Calculated properties

MACE-MPA-0 (machine-learned potential) gives a neutral Bi-on-Te antisite (site 2 of 6) in BiSb3Te6 (Cm) (30-atom cell, from the pure elements) (remark: doubtful: it includes the strain energy of another functional's geometry) a formation energy of 0.57 eV.
MACE-MPA-0 (machine-learned potential) gives a neutral O vacancy (next to 2 Nb) in Nb1 O6 Pb2 Ti1 (No. 123) (pure-element reservoirs, 30-atom supercell) a formation energy of 5.01 eV.
r2SCAN predicts that a neutral Ge-on-Zr antisite (8-fold site) in Ge1 O8 Zr3 (No. 121) (pure-element reservoirs, 24-atom supercell) has a formation energy of 8.93 eV.
MACE-MPA-0 (machine-learned potential) predicts that a neutral interstitial H atom in WC-type niobium nitride (biaxially strained by -0.8% in the (0001) plane, supercell of 36 atoms, nitrogen-rich) has a formation energy of 0.62 eV.
revPBE predicts that a neutral P vacancy (next to 1 Al and 3 Ga) in ordered Ga0.5Al0.5P (No. 31) (referenced to the elemental phases, 32 atoms per supercell, biaxial ε∥ = +1.5% in (001)) (remark: doubtful: it includes the strain energy of another functional's geometry) has a formation energy of 3.36 eV.
PBE+D3(BJ) predicts that a neutral Se vacancy (site 5 of 7) in ordered GaTe0.125Se0.875 (No. 156) (pure-element reservoirs, 48-atom supercell) has a formation energy of 2.95 eV.
LDA gives a neutral vanadium vacancy in Mo1 S2 Se2 V1 (No. 187) (pure-element reservoirs, 24-atom supercell) (remark: doubtful: it includes the strain energy of another functional's geometry) a formation energy of 5.57 eV.
MACE-MPA-0 (machine-learned potential) predicts that a neutral N vacancy (site 1 of 6) in In1 La3 N6 Sc2 (No. 156) (pure-element reservoirs, 36-atom supercell) has a formation energy of 1.03 eV.
PBE gives a neutral Si-on-C antisite (site 1 of 2) in GeSi9C2 (Pm) (24-atom cell, from the pure elements) (remark: doubtful: it includes the strain energy of another functional's geometry) a formation energy of 0.49 eV.
vdW-DF-cx predicts that a neutral W-on-Ta antisite in TaWMoP3 (Amm2) (30-atom cell, from the pure elements) (remark: doubtful: it includes the strain energy of another functional's geometry) has a formation energy of 1.03 eV.
PBEsol gives a neutral Si vacancy (site 3 of 3) in a sheet of Si3H (32-atom cell, H-rich) (remark: doubtful) a formation energy of 2.80 eV.
PBEsol predicts that a neutral Lu vacancy in Al3 Lu1 O6 (No. 146) (pure-element reservoirs, 40-atom supercell) (remark: doubtful) has a formation energy of 12.97 eV.
PET-OMat-S (machine-learned potential) gives a neutral Ti-on-Hf antisite in C1 Hf1 O1 Ti1 (No. 160) (pure-element reservoirs, 28-atom supercell) a formation energy of -0.04 eV.
PBE predicts that a neutral Te vacancy (site 4 of 5) in Hg1 Mg2 Te5 Zn2 (No. 8) (pure-element reservoirs, 30-atom supercell) has a formation energy of 2.77 eV.
PET-OMat-S (machine-learned potential) predicts that a neutral K vacancy (9-fold site) in K3P (P63/mmc) (24-atom cell, K-rich) has a formation energy of 0.79 eV.
PET-OMat-S (machine-learned potential) gives a neutral S vacancy in Nb1 S2 Se2 W1 (No. 187) (pure-element reservoirs, 24-atom supercell) (remark: doubtful: it includes the strain energy of another functional's geometry) a formation energy of 2.56 eV.